Calculations on CdSeTe4Zn4 [R3m, rhombohedral] with Stillinger-Weber (force field) yield a G_VRH of 22.00 GPa, an isotropic Young's modulus in the Voigt–Reuss–Hill (VRH) scheme of 58.06 GPa, a stiffness matrix element C11 of 81.56 GPa, a stiffness matrix element C12 of 38.51 GPa, a stiffness matrix element C13 of 37.54 GPa and a stiffness matrix element C33 of 92.60 GPa.

With GGA-PBEsol, we obtain for Cd2S2Te3Zn3 [Cm, monoclinic] a G_VRH of 21.56 GPa, an isotropic Young's modulus in the Voigt–Reuss–Hill (VRH) scheme of 57.03 GPa, a highest Γ-point phonon frequency of the simulation cell of 298.2 cm-1, an enthalpy of mixing ΔH_mix from the Imm2 end members Cd5S2Te3 and Zn5S2Te3 of 3.958 meV per atom, a Hill-averaged Poisson ratio of 0.323 and an aggregate compressional wave velocity V_P of 3.882 km/s.

Calculations on K2TeSe3 [Cc] with GGA-PBEsol yield a G_VRH of 7.11 GPa, an isotropic Young's modulus in the Voigt–Reuss–Hill (VRH) scheme of 18.21 GPa, a Hill-averaged Poisson ratio of 0.282, an aggregate compressional wave velocity V_P of 2.520 km/s and a shear sound speed (polycrystalline) of 1.389 km/s.

With PET-OMat-S (machine-learned potential), we obtain for NiCuPb2 intermetallic [P-3m1, trigonal] a G_VRH of 26.43 GPa, an isotropic Young's modulus in the Voigt–Reuss–Hill (VRH) scheme of 70.96 GPa, a stiffness matrix element C11 of 101.1 GPa, a stiffness matrix element C12 of 63.90 GPa, a stiffness matrix element C13 of 56.98 GPa and a stiffness matrix element C33 of 117.7 GPa.

With SevenNet-l3i5 (machine-learned potential), we obtain for MgNbCuNi intermetallic [F-43m, cubic] a G_VRH of 42.47 GPa, an isotropic Young's modulus in the Voigt–Reuss–Hill (VRH) scheme of 115.0 GPa, a stiffness matrix element C11 of 172.0 GPa, a stiffness matrix element C12 of 110.2 GPa, a stiffness matrix element C44 of 52.54 GPa and a Hill-averaged Poisson ratio of 0.353.

Calculations on Be4IrIn intermetallic [F-43m, cubic] with SevenNet-0+D3(BJ) (machine-learned potential) yield a G_VRH of 72.50 GPa, an isotropic Young's modulus in the Voigt–Reuss–Hill (VRH) scheme of 196.7 GPa, a stiffness matrix element C11 of 326.6 GPa, a stiffness matrix element C12 of 179.8 GPa, a stiffness matrix element C44 of 71.92 GPa and a Hill-averaged Poisson ratio of 0.357.

With GGA-PBEsol, we obtain for sodium bismuth sulfide (Na3BiS4) [I-42m, tetragonal] a G_VRH of 4.65 GPa, an isotropic Young's modulus in the Voigt–Reuss–Hill (VRH) scheme of 13.02 GPa, a stiffness matrix element C11 of 28.34 GPa, a stiffness matrix element C12 of 20.33 GPa and a stiffness matrix element C13 of 20.52 GPa.

Calculations on ZrNiCuAl [P-6m2] with EAM (force field) yield a G_VRH of 24.78 GPa, an isotropic Young's modulus in the Voigt–Reuss–Hill (VRH) scheme of 68.97 GPa, a stiffness matrix element C11 of 136.6 GPa, a stiffness matrix element C12 of 106.8 GPa, a stiffness matrix element C13 of 74.51 GPa and a stiffness matrix element C33 of 170.4 GPa.

With MACE-MPA-0 (machine-learned potential), we obtain for Al3NiPdPtZr3 [P-6, hexagonal] a G_VRH of 40.92 GPa, an isotropic Young's modulus in the Voigt–Reuss–Hill (VRH) scheme of 111.3 GPa, a stiffness matrix element C11 of 188.8 GPa, a stiffness matrix element C12 of 92.25 GPa, a stiffness matrix element C13 of 124.1 GPa and a stiffness matrix element C33 of 140.8 GPa.

Calculations on calcium indium sulfide (CaIn2S4) [Cccm, orthorhombic] with PET-OMat-S (machine-learned potential) yield a G_VRH of 16.01 GPa, an isotropic Young's modulus in the Voigt–Reuss–Hill (VRH) scheme of 41.69 GPa, a Hill-averaged Poisson ratio of 0.302, an aggregate compressional wave velocity V_P of 3.864 km/s, a shear sound speed (polycrystalline) of 2.058 km/s and an elastic-constant Debye temperature T_D of 234.2 K.

Calculations on ordered MgSe0.5Te0.5 [P4/mmm, tetragonal] with vdW-DF2 yield a G_VRH of 30.80 GPa, an isotropic Young's modulus in the Voigt–Reuss–Hill (VRH) scheme of 75.44 GPa, a stiffness matrix element C11 of 89.68 GPa, a stiffness matrix element C12 of 18.01 GPa and a stiffness matrix element C13 of 28.51 GPa.

With PET-OMat-S (machine-learned potential), we obtain for ordered Ca5Mg0.5Cd0.5 [I4/mmm, tetragonal] a G_VRH of 9.90 GPa, an isotropic Young's modulus in the Voigt–Reuss–Hill (VRH) scheme of 25.25 GPa, a highest Γ-point phonon frequency of the simulation cell of 194.4 cm-1, an enthalpy of mixing ΔH_mix from the P4/mmm end members Ca5Mg and Ca5Cd of -0.470 meV per atom, a Hill-averaged Poisson ratio of 0.275 and an aggregate compressional wave velocity V_P of 4.042 km/s.

Calculations on In2Ti2O7 [C2/m] with GGA-PBEsol yield a G_VRH of 43.07 GPa, an isotropic Young's modulus in the Voigt–Reuss–Hill (VRH) scheme of 116.8 GPa, a Hill-averaged Poisson ratio of 0.356, an aggregate compressional wave velocity V_P of 6.312 km/s, a shear sound speed (polycrystalline) of 2.985 km/s and an elastic-constant Debye temperature T_D of 418.3 K.

With PET-OMat-S+D3(BJ) (machine-learned potential), we obtain for LiO4RbTe [I-4, tetragonal] a G_VRH of 13.52 GPa, an isotropic Young's modulus in the Voigt–Reuss–Hill (VRH) scheme of 34.41 GPa, a stiffness matrix element C11 of 53.70 GPa, a stiffness matrix element C12 of 21.28 GPa, a stiffness matrix element C13 of 12.79 GPa and a stiffness matrix element C33 of 34.45 GPa.

Calculations on V2PdC [R3m] with PET-OMat-S (machine-learned potential) yield a G_VRH of 81.57 GPa, an isotropic Young's modulus in the Voigt–Reuss–Hill (VRH) scheme of 214.0 GPa, a stiffness matrix element C11 of 330.8 GPa, a stiffness matrix element C12 of 104.6 GPa, a stiffness matrix element C13 of 123.4 GPa and a stiffness matrix element C33 of 344.4 GPa.

With PET-OMat-S (machine-learned potential), we obtain for titanium aluminum nitride (TiAlN2) [I4_1/amd, tetragonal] a G_VRH of 160.8 GPa, an isotropic Young's modulus in the Voigt–Reuss–Hill (VRH) scheme of 395.4 GPa, a stiffness matrix element C11 of 458.5 GPa, a stiffness matrix element C12 of 145.7 GPa, a stiffness matrix element C13 of 125.2 GPa and a stiffness matrix element C33 of 484.2 GPa. Experiment gives Ti0.5Al0.5N (alloy) a Young's modulus of 450 GPa (film, approximate, sputtered coating, residual stress -1.5 GPa).

With PET-OMAD-S (machine-learned potential), we obtain for B19 MoRh a G_VRH of 108.3 GPa, an isotropic Young's modulus in the Voigt–Reuss–Hill (VRH) scheme of 283.6 GPa, a Hill-averaged Poisson ratio of 0.310, an aggregate compressional wave velocity V_P of 5.822 km/s, a shear sound speed (polycrystalline) of 3.057 km/s and an elastic-constant Debye temperature T_D of 419.8 K.

Calculations on lithium silver aluminum selenide (LiAgAl2Se4) [I-42m, tetragonal] with PET-OMAD-S (machine-learned potential) yield a G_VRH of 17.65 GPa, an isotropic Young's modulus in the Voigt–Reuss–Hill (VRH) scheme of 47.28 GPa, a stiffness matrix element C11 of 65.57 GPa, a stiffness matrix element C12 of 46.02 GPa, a stiffness matrix element C13 of 38.79 GPa and a stiffness matrix element C33 of 64.75 GPa.

Calculations on nickel palladium silver oxide (NiPdAg2O4) [P2/m, monoclinic] with HSE yield a G_VRH of 41.57 GPa, an isotropic Young's modulus in the Voigt–Reuss–Hill (VRH) scheme of 113.1 GPa, a highest Γ-point phonon frequency of the simulation cell of 689.6 cm-1, a Hill-averaged Poisson ratio of 0.360, an aggregate compressional wave velocity V_P of 5.080 km/s and a shear sound speed (polycrystalline) of 2.377 km/s.

With MACE-MPA-0 (machine-learned potential), we obtain for lithium titanium chromium sulfide (Li2TiCrS4) [P2/m, monoclinic] a G_VRH of 34.05 GPa, an isotropic Young's modulus in the Voigt–Reuss–Hill (VRH) scheme of 84.68 GPa, a Hill-averaged Poisson ratio of 0.244, an aggregate compressional wave velocity V_P of 5.699 km/s, a shear sound speed (polycrystalline) of 3.318 km/s and an elastic-constant Debye temperature T_D of 432.7 K.

Calculations on MoPt2Ag [P4/mmm] with EAM (force field) yield a G_VRH of 40.60 GPa, an isotropic Young's modulus in the Voigt–Reuss–Hill (VRH) scheme of 112.1 GPa, a stiffness matrix element C11 of 257.3 GPa, a stiffness matrix element C12 of 101.4 GPa, a stiffness matrix element C13 of 133.8 GPa and a stiffness matrix element C33 of 171.6 GPa.

Calculations on Ag2BeBr2I2 [Fmm2, orthorhombic] with PET-OMAD-S (machine-learned potential) yield a G_VRH of 5.91 GPa, an isotropic Young's modulus in the Voigt–Reuss–Hill (VRH) scheme of 15.91 GPa, a highest Γ-point phonon frequency of the simulation cell of 488.4 cm-1, an enthalpy of mixing ΔH_mix from the I-42m end members BeAg2I4 and BeAg2Br4 of -0.762 meV per atom, a Hill-averaged Poisson ratio of 0.345 and an aggregate compressional wave velocity V_P of 2.248 km/s.

With Hartree-Fock+SOC, we obtain for AgHgLiSiTe4 [I-4, tetragonal] a G_VRH of 15.00 GPa, an isotropic Young's modulus in the Voigt–Reuss–Hill (VRH) scheme of 38.38 GPa, a stiffness matrix element C11 of 46.17 GPa, a stiffness matrix element C12 of 26.35 GPa and a stiffness matrix element C13 of 19.71 GPa.

With GFN1-xTB (tight binding), we obtain for AlAs4Ga4P [R3m, rhombohedral] a G_VRH of 30.92 GPa, an isotropic Young's modulus in the Voigt–Reuss–Hill (VRH) scheme of 78.97 GPa, a stiffness matrix element C11 of 105.7 GPa, a stiffness matrix element C12 of 39.27 GPa, a stiffness matrix element C13 of 32.39 GPa and a stiffness matrix element C33 of 111.7 GPa.

With SevenNet-0+D3(BJ) (machine-learned potential), we obtain for strontium palladium oxide (SrPdO3) [Cmcm, orthorhombic] (remark: doubtful: it relaxed to a cell whose proportions differ from the given one's by over 8%) a G_VRH of 60.20 GPa, an isotropic Young's modulus in the Voigt–Reuss–Hill (VRH) scheme of 156.1 GPa, a highest Γ-point phonon frequency of the simulation cell of 490.1 cm-1, a Hill-averaged Poisson ratio of 0.296, an aggregate compressional wave velocity V_P of 5.626 km/s and a shear sound speed (polycrystalline) of 3.028 km/s.

With PET-OMAD-S (machine-learned potential), we obtain for Rh2CuGa intermetallic [Fm-3m, cubic] a G_VRH of 78.78 GPa, an isotropic Young's modulus in the Voigt–Reuss–Hill (VRH) scheme of 208.8 GPa, a stiffness matrix element C11 of 258.4 GPa, a stiffness matrix element C12 of 170.0 GPa, a stiffness matrix element C44 of 116.0 GPa and a Hill-averaged Poisson ratio of 0.326.

With PET-OMAD-S+D3(BJ) (machine-learned potential), we obtain for ordered AlP0.2As0.8 [I-4m2, tetragonal] a G_VRH of 37.06 GPa, an isotropic Young's modulus in the Voigt–Reuss–Hill (VRH) scheme of 95.55 GPa, a stiffness matrix element C11 of 133.9 GPa, a stiffness matrix element C12 of 34.12 GPa, a stiffness matrix element C13 of 59.34 GPa and a stiffness matrix element C33 of 106.5 GPa.

Calculations on TiNb3Al4 intermetallic [Pm, monoclinic] with PET-OMAD-S (machine-learned potential) yield a G_VRH of 62.04 GPa, an isotropic Young's modulus in the Voigt–Reuss–Hill (VRH) scheme of 160.9 GPa, a highest Γ-point phonon frequency of the simulation cell of 348.0 cm-1, an enthalpy of mixing ΔH_mix from the Pnma end members TiAl and NbAl of -8.347 meV per atom, a Hill-averaged Poisson ratio of 0.297 and an aggregate compressional wave velocity V_P of 6.237 km/s.

With MACE-MPA-0 (machine-learned potential), we obtain for Ca5Ge2O2Sr [I4/mmm, tetragonal] a G_VRH of 46.52 GPa, an isotropic Young's modulus in the Voigt–Reuss–Hill (VRH) scheme of 112.2 GPa, a highest Γ-point phonon frequency of the simulation cell of 355.2 cm-1, a Hill-averaged Poisson ratio of 0.206, an aggregate compressional wave velocity V_P of 6.044 km/s and a shear sound speed (polycrystalline) of 3.678 km/s.

Calculations on lithium scandium tantalum oxide (LiSc2TaO6) [R3, rhombohedral] with optPBE-vdW yield a G_VRH of 61.90 GPa, an isotropic Young's modulus in the Voigt–Reuss–Hill (VRH) scheme of 156.6 GPa, a stiffness matrix element C11 of 233.5 GPa, a stiffness matrix element C12 of 99.77 GPa and a stiffness matrix element C13 of 49.48 GPa.

Calculations on lithium barium strontium phosphide (Li2BaSrP2) [P-3m1, trigonal] with SevenNet-l3i5 (machine-learned potential) yield a G_VRH of 26.89 GPa, an isotropic Young's modulus in the Voigt–Reuss–Hill (VRH) scheme of 65.79 GPa, a stiffness matrix element C11 of 82.67 GPa, a stiffness matrix element C12 of 13.80 GPa, a stiffness matrix element C13 of 27.90 GPa and a stiffness matrix element C33 of 54.13 GPa.

With GGA-PBEsol, we obtain for francium iron fluoride (FrFeF6) [R-3m, rhombohedral] a G_VRH of 5.07 GPa, an isotropic Young's modulus in the Voigt–Reuss–Hill (VRH) scheme of 13.47 GPa, a stiffness matrix element C11 of 22.83 GPa, a stiffness matrix element C12 of 9.65 GPa, a stiffness matrix element C13 of 5.68 GPa and a stiffness matrix element C33 of 30.13 GPa.